Simulation summary

Crystal, Space group, Case, Functional, Remark, Result
"InGaZnO4 (amorphous, bare surface)", -, "surface Ga atom (bonded to 3 O, and to C of the adsorbate; 1.9 Å below the adsorbate-free surface's top heavy atom) beside intact adsorbed hexafluorobutadiene, coverage 0.86 per nm²", HSE06 ΔSCF on r²SCAN+rVV10 geometries, "its lab check passed, but had no case like this; one small patch, and a learned potential made the glass; a bond of the surface opens", ΔBE(Ga 2p3/2) vs. the substrate peak -0.18 eV
"chlorine transfer from cyclo[CH(SiCl3)CHCHCHCH]* to the Sc/Si-terminated ScSi(010) surface (forming cyclo[CH(SiCl2)CHCHCHCH]* + Cl*, axes c < a < b)", -, -, rev-vdW-DF2, -, "length of the breaking Cl-Si bond in the transition state 2.18 Å; ν‡ (magnitude of the imaginary frequency, fixed slab) 102 cm⁻¹; net charge on the adsorbate at the saddle point (Bader partitioning) -1.39 e; ΔE_ZPE‡ for the forward reaction 0.03 eV"
pair of neutral Na and Ir atoms in vacuum, -, "lowest electronic state found, spin-unrestricted", scalar-relativistic r²SCAN, -, N_α − N_β at R = 0.6 Å 0.00; N_α − N_β at R = 1 Å 0.00; N_α − N_β at R = 1.1 Å 0.00; N_α − N_β at R = 1.2 Å 0.00; N_α − N_β at R = 1.3 Å 0.00; N_α − N_β at R = 1.4 Å 0.00
"one Fe atom on suspended single-layer 1H-WS2 with two vertically aligned S vacancies, one per face", -, -, r²SCAN+rVV10, not checked against measurements, activation energy for penetration of the sheet from the site where it lands 3.14 eV
F-terminated Si(100)-(2×1) (one F per dimer atom), -, "C atom (in C2H5; bonded to 3 H and C) of reacted GaEt3 (split into C4H10FGa (with F from the slab, with no bond to the surface) and C2H5 (on Si)), coverage 0.85 per nm²", PBEsol ΔSCF on r²SCAN+rVV10 geometries, not checked against measurements; other products may be lower, C 1s XPS chemical shift vs. C bonded to 3 H and one C in gaseous TEGa 0.13 eV
V-doped t-Hf0.5Zr0.5O2 (P42/nmc) with 12.5% of cation sites substituted and 3.12% of cation sites vacant for charge compensation, -, "stress-free, one quasi-random Zr14Hf13V4O64 cell", r²SCAN+rVV10, "the tetragonal cell is distorted, and is tetragonal only on average", mean Born charge of vanadium 5.00 e; mean Born charge of hafnium 5.38 e; mean Born charge of zirconium 5.42 e; mean Born charge of oxygen -2.59 e
Ti, "P63/mmc, #194", "bound vacancy–nitrogen pair, vacancies in equilibrium, under 1 bar of N2, if no compound forms", RPBE on rescaled r²SCAN geometries, "not checked against measurements; a site further from the vacancy may bind it more; beyond the dilute limit, so only a formal value", "log₁₀ c_eq (dissolved N atoms per host atom, T = 100 °C) 12.6; log₁₀ c_eq (dissolved N atoms per host atom, T = 400 °C) 5.3; log₁₀ c_eq (dissolved N atoms per host atom, T = 800 °C) 2.0"
the reaction NH3* → NH2* + H* on Mo(110) precovered with 8.0 O per nm², -, 1.12 nm² cell, optB88-vdW//rev-vdW-DF2, the same calculation in rev-vdW-DF2 missed its lab check on clean surfaces' barriers, "intrinsic activation energy of the surface step, from the adsorbed reactant 1.05 eV; reverse reaction barrier with respect to separately adsorbed products 1.30 eV; coverage-induced shift of the transition-state energy from its clean-surface value, both relative to the gas phase 0.16 eV"
ZrB2, "P6/mmm, #191", copper hopping between interstitial positions, PBEsol on r²SCAN geometries, not checked against measurements; may not be converged with the cell's size, "solution energy at the highest saddle point, relative to bulk Cu 9.01 eV"
asymmetric 21.8° grain boundary (1 -5 3)/(1 -17 5) (Σ21) in CsCl-type NiAl, -, -, PBEsol + Landauer transport, the same calculation in r2SCAN missed its lab check on pure metals' clean boundaries; may depend on the cell's size; may not be converged, AR 0.619 fΩ m²; ⟨R⟩ for electrons impinging from the (1 -5 3) grain 39.7 %; ⟨R⟩ for electrons impinging from the (1 -17 5) grain 37.6 %; Landauer conductance per unit area 0.6249 ×10¹⁵ S/m²
gaseous HfF4(NHMe2), -, name: (dimethylamine)tetrafluorohafnium, r²SCAN-D4//ωB97X-D3(BJ), not checked against measurements, vertical ionization potential 10.75 eV; AIE (cation is a loosely bound fragment complex) 8.74 eV
"a single Rh adatom at a B step (with a triangular microfacet), with Zn in every second site of its edge, of Rh(111)", -, -, DFT-PBEsol, "the same calculation in r2SCAN+rVV10 missed its lab check on metal adatoms; the added element's arrangement is assumed; one such structure, met by chance", free-atom-referenced adsorption energy once the atom has entered or restructured the surface -6.480 eV